DFT results

compound, case, functional, remark, result
"Si(100)(2×1)-H, one H atop each dimer atom", "etch step Cl2(g) → Cl (on a further Si) + Cl (on the site's own Si and its neighbour Si), with the surface's Si-Si parted (the first reaction of Cl2 near the Si-H end group's bond of (*Si)2(*SiH)SiH), 1.18 nm² cell", RPBE//r2SCAN+rVV10, r2SCAN+rVV10 missed its lab check on barriers; another bond may react more easily, reaction barrier with respect to the adsorbed reactant 0.40 eV; energy of the transition state relative to the isolated reactants 0.50 eV; reverse activation energy 1.27 eV; largest cumulative energy rise between any state and a later one on the reaction pathway 0.50 eV
methylated a-SiO2 (SiOCH model) with 2.8 Si-CH3 and 1.4 OH per nm², "reaction BuCHCH2 → C6H12(CH3)* (in which the surface's Si-C bond parts, with what it took from the surface in brackets; BuCHCH2 = 1-hexene), 1.45 nm² cell", optB88-vdW//r2SCAN+rVV10, r2SCAN+rVV10 missed its lab check on barriers; one patch of a glass that a learned potential made; the slab may have a lower form, energy barrier with respect to the adsorbed state 3.64 eV; apparent barrier (transition state vs. separated reactants) 2.78 eV